Within PBEsol+DMFT, Si substituting for Al in TaRuCoAl (space group F-43m) (1 in 8) is found to have a largest paramagnetic-state d-shell local moment at long times of 0.636 μ_B and a largest instantaneous d-shell magnetic moment of 1.503 μ_B.
TaMn2Ga (space group P4/mmm) was studied in PBEsol+DMFT, where its largest paramagnetic-state d-shell local moment at long times equals 1.220 μ_B and its largest instantaneous d-shell magnetic moment equals 2.253 μ_B.
The point defect Mn_Ti in anti-CdI2-type dititanium oxide (space group P-3m1) (1 in every 18 substituted) was studied in PBEsol+DMFT, where its largest paramagnetic-state d-shell local moment at long times equals 4.180 μ_B and its largest instantaneous d-shell magnetic moment equals 4.300 μ_B.
Within PBEsol+DMFT, the point defect V_Mo (q = 0) (site 1 of 3) in Hf2Ta3Mo3C8 (space group P1) (32-atom host supercell) is found to have a largest paramagnetic-state d-shell local moment at long times of 0.108 μ_B and a largest instantaneous d-shell magnetic moment of 1.730 μ_B.
Within PBEsol+DMFT, Cr5Al (space group P4/mmm) is found to have a largest paramagnetic-state d-shell local moment at long times of 1.114 μ_B, a largest instantaneous d-shell magnetic moment of 2.362 μ_B and a mass enhancement factor of 1.971.
NiPtAl2O8 (space group Pmmm) was studied in PBEsol+DMFT, where its largest paramagnetic-state d-shell local moment at long times equals 0.024 μ_B, its largest instantaneous d-shell magnetic moment equals 1.206 μ_B and its mass enhancement factor equals 1.008.
The point defect Si_Pt (q = 0) (4-fold site) in Y2MnPt3Si4 (space group P-4m2) (30-atom host supercell) was studied in PBEsol+DMFT, where its largest paramagnetic-state d-shell local moment at long times equals 2.612 μ_B and its largest instantaneous d-shell magnetic moment equals 3.001 μ_B.
MgTiFe4 (space group F-43m) was studied in PBEsol+DMFT, where its largest paramagnetic-state d-shell local moment at long times equals 1.195 μ_B and its largest instantaneous d-shell magnetic moment equals 2.104 μ_B.
Within PBEsol+DMFT, P substituting for As in Sc2CoAs (space group Amm2) (1 in 6) is found to have a largest paramagnetic-state d-shell local moment at long times of 0.281 μ_B and a largest instantaneous d-shell magnetic moment of 1.443 μ_B.
Within PBEsol+DMFT, Fe3Ir8 (space group C2/m) is found to have a largest paramagnetic-state d-shell local moment at long times of 1.173 μ_B, a largest instantaneous d-shell magnetic moment of 2.150 μ_B and a mass enhancement factor of 1.798.
Within PBEsol+DMFT, Ni5Pt4 (space group I4/mmm) is found to have a largest paramagnetic-state d-shell local moment at long times of 0.355 μ_B, a largest instantaneous d-shell magnetic moment of 1.061 μ_B and a mass enhancement factor of 1.745.
Co3Zn2Ge2 (space group R-3m) was studied in PBEsol+DMFT, where its largest paramagnetic-state d-shell local moment at long times equals 0.223 μ_B, its largest instantaneous d-shell magnetic moment equals 1.381 μ_B and its mass enhancement factor equals 1.373.
Within PBEsol+DMFT, the point defect C_S in 1T-niobium disulfide (x_C = 5.56%) is found to have a largest paramagnetic-state d-shell local moment at long times of 0.142 μ_B and a largest instantaneous d-shell magnetic moment of 1.673 μ_B.
Within PBEsol+DMFT, the point defect Ni_Al in Pt3Al (space group I4/mcm) (x_Ni = 12.5%) is found to have a largest paramagnetic-state d-shell local moment at long times of 0.661 μ_B and a largest instantaneous d-shell magnetic moment of 1.056 μ_B.
Ni4Mn3Fe (space group I4/mmm) was studied in PBEsol+DMFT, where its largest paramagnetic-state d-shell local moment at long times equals 3.470 μ_B and its largest instantaneous d-shell magnetic moment equals 3.637 μ_B.
TaRh2 (space group C2/m) was studied in PBEsol+DMFT, where its largest paramagnetic-state d-shell local moment at long times equals 0.078 μ_B, its largest instantaneous d-shell magnetic moment equals 1.249 μ_B and its mass enhancement factor equals 1.119.
Co2PdNiTe6 (space group R3) was studied in PBEsol+DMFT, where its largest paramagnetic-state d-shell local moment at long times equals 0.216 μ_B and its largest instantaneous d-shell magnetic moment equals 1.372 μ_B.
The point defect Ta_Sc in Sc2Fe3Al (space group P63/mmc) (1 in every 12 substituted) was studied in PBEsol+DMFT, where its largest paramagnetic-state d-shell local moment at long times equals 1.246 μ_B and its largest instantaneous d-shell magnetic moment equals 2.114 μ_B.
ordered MoS0.5Se1.5 (space group Pmm2) was studied in PBEsol+DMFT, where its largest paramagnetic-state d-shell local moment at long times equals 0.065 μ_B and its largest instantaneous d-shell magnetic moment equals 1.752 μ_B.
Within PBEsol+DMFT, the point defect Ga_As in Ni2As (space group Fm-3m) (x_Ga = 12.5%) is found to have a largest paramagnetic-state d-shell local moment at long times of 0.100 μ_B and a largest instantaneous d-shell magnetic moment of 1.001 μ_B.
MnGaGe (space group P4/nmm) was studied in PBEsol+DMFT, where its largest paramagnetic-state d-shell local moment at long times equals 2.413 μ_B and its largest instantaneous d-shell magnetic moment equals 2.902 μ_B.
A neutral Pb vacancy in Pb2FeNbO6 (space group Amm2) (30-atom cell) was studied in PBEsol+DMFT (remark: not the ground state), where its largest paramagnetic-state d-shell local moment at long times equals 4.339 μ_B and its largest instantaneous d-shell magnetic moment equals 4.417 μ_B.
Within PBEsol+DMFT, YScFe2CGe2 (space group Cm) is found to have a largest paramagnetic-state d-shell local moment at long times of 0.190 μ_B, a largest instantaneous d-shell magnetic moment of 1.726 μ_B and a mass enhancement factor of 1.214.
Within PBEsol+DMFT, the point defect V_Ge (q = 0) in Cr4InGeC2 (space group P-6m2) (32-atom host supercell) is found to have a largest paramagnetic-state d-shell local moment at long times of 0.576 μ_B and a largest instantaneous d-shell magnetic moment of 2.046 μ_B.